{"formula": "orthorhombic CsMo30Sb12P24", "sg": "No. 25", "case": "element: Sb", "xc": "r2SCAN+rVV10", "isomer shift range δ_max − δ_min over the ¹²¹Sb sites [mm/s]": 0.62, "quadrupolar coupling at the ¹²¹Sb nucleus [mm/s]": 16.15}